Computed values

Compound	Symmetry	Case	Theory	Result
SnIn$_3$Cu$_2$	#160	-	DFT (r2SCAN)	ΔH$_f$ 0.0 eV atom⁻¹
AuSi2	Pbca	-	rev-vdW-DF2	magnetic moment per atom 0.0 μB/atom
InIr$_6$HfB	#216	-	DFT (r2SCAN)	shear modulus of elasticity 141 GPa; elastic modulus (E) 364 GPa
GeSb$_2$	#164	-	r2SCAN+rVV10	K$_0$ 68 GPa
ZrTlCsTe$_3$	#14	-	DFT (r2SCAN)	density 5.72 g cm⁻³; decomposition energy ΔE$_d$ (compound minus competing phases) -14 meV atom⁻¹; atomisation energy per atom 3.57 eV atom⁻¹
VTa$_2$AlTl$_2$O$_{10}$	#33	-	hybrid DFT (HSE06)	theoretical direct band gap 3.58 eV; theoretical band gap with SOC 3.54 eV
Hf3Ta2Si3B	P63/mcm	(11-20) surface	DFT (r2SCAN)	surface energy γ 2.4 J/m²
monoclinic neodymium dititanate	#4	-	DFT (r2SCAN)	shear modulus of elasticity 79 GPa; elastic modulus (E) 202 GPa
PtW$_5$C$_4$	#187	-	DFT (r2SCAN)	K$_0$ 371 GPa
AgO2	P42/mnm	-	DFT (r2SCAN)	K$_0$ 161 GPa
CoMnP$_8$	#15	-	DFT (PBEsol)	magnetic moment per atom 0.0 μB/atom
Rb$_2$Si$_4$O$_9$	#2	-	DFT (r2SCAN)	K$_0$ 26 GPa